Si at the Σ3(110) twist GB in bcc Mo, substituting for Mo, 1.19 solute atoms per nm² | PBEsol + Landauer transport (remark: the same calculation in r2SCAN missed its lab check on pure metals' clean boundaries; may not be converged) | RA_doped − RA_clean: 0.106 fΩ m² | resistance-area product: 0.847 fΩ m² | mean electron reflection probability: 50.3 % | G/A (Landauer): 0.5944 ×10¹⁵ S/m²
Si substituting for Ni at the Σ5 (210)[001] symmetric tilt grain boundary in CsCl-type NiAl, 5.45 solute atoms per nm² | LAK + Landauer transport (remark: the same calculation in r2SCAN missed its lab check on pure metals' clean boundaries; may not be converged) | RA_doped − RA_clean: 0.55 fΩ m² | resistance-area product: 1.40 fΩ m² | mean electron reflection probability: 58.7 % | G/A (Landauer): 0.4187 ×10¹⁵ S/m²
Cu at the Σ5 (310)[001] symmetric tilt grain boundary in fcc Rh, substituting for Rh, 1.09 solute atoms per nm² | r²SCAN + Landauer transport (remark: this method missed its lab check on pure metals' clean boundaries; may not be converged) | RA_doped − RA_clean: 0.012 fΩ m² | resistance-area product: 0.537 fΩ m² | mean electron reflection probability: 55.9 % | G/A (Landauer): 1.042 ×10¹⁵ S/m²
fcc Cu asymmetric 52.2° Σ75 GB (3 4̄ 0)/(2 1̄1 10) with H segregation, lowest arrangement found, 4.17 solute atoms per nm² | PBEsol + Landauer transport (remark: the same calculation in r2SCAN missed its lab check on pure metals' clean boundaries; the solute changed the boundary's structure; may depend on the cell's size; may not be converged) | RA_doped − RA_clean: 0.059 fΩ m² | resistance-area product: 0.254 fΩ m² | mean electron reflection probability: 22.9 % | G/A (Landauer): 0.9015 ×10¹⁵ S/m²
Si at the Σ5 (210)[001] symmetric tilt grain boundary in fcc Ir, substituting for Ir, 3.03 solute atoms per nm² | r²SCAN + Landauer transport (remark: this method missed its lab check on pure metals' clean boundaries; may not be converged) | RA_doped − RA_clean: 0.287 fΩ m² | resistance-area product: 0.742 fΩ m² | mean electron reflection probability: 60.3 % | G/A (Landauer): 0.8127 ×10¹⁵ S/m²
Si at the (10-12)[1-210] symmetric tilt grain boundary in hcp Ru, substituting for Ru, 2.92 solute atoms per nm² | r²SCAN + Landauer transport (remark: this method missed its lab check on pure metals' clean boundaries; may not be converged) | RA_doped − RA_clean: 0.017 fΩ m² | resistance-area product: 0.561 fΩ m² | mean electron reflection probability: 49.4 % | G/A (Landauer): 0.8801 ×10¹⁵ S/m²
Sn substituting for Al at the Σ3 (112)[1-10] symmetric tilt grain boundary in CsCl-type RuAl, 1.15 solute atoms per nm² | LAK + Landauer transport (remark: the same calculation in r2SCAN missed its lab check on pure metals' clean boundaries; may not be converged) | RA_doped − RA_clean: -0.023 fΩ m² | resistance-area product: 0.674 fΩ m² | mean electron reflection probability: 47.9 % | G/A (Landauer): 0.7104 ×10¹⁵ S/m²
Mg substituting for Si at the Σ11 (113)[11̄0] symmetric tilt grain boundary in fluorite CoSi₂, 2.13 solute atoms per nm² | LAK + Landauer transport (remark: the same calculation in r2SCAN missed its lab check on pure metals' clean boundaries; may not be converged) | RA_doped − RA_clean: -0.57 fΩ m² | resistance-area product: 1.49 fΩ m² | mean electron reflection probability: 54.3 % | G/A (Landauer): 0.3641 ×10¹⁵ S/m²